Computed values

When orthorhombic PrCrSb3 (Pbcm, orthorhombic) is calculated with DFT (PBE), the unit-cell parameter a is 13.21 Å, the b is 6.249 Å and the c-axis lattice parameter is 6.156 Å.